Computed values

LAK on r²SCAN geometries predicts that an O atom (bonded to 2 In and 2 Ga; 3.35 Å from the defect) at an O vacancy (charge 0; the missing O was bonded to 1 In, 1 Ga and 1 Zn; nearest metals In at 1.7 Å, Ga at 1.7 Å, Zn at 2.4 Å, Ga at 3.0 Å and Zn at 3.7 Å) in InGaZnO4 in a low-density amorphous state at 4.75 g/cm³ (remark: such values missed their lab check; a learned potential made the glass) has an oxygen-17 quadrupolar coupling C_Q of 3.80 MHz.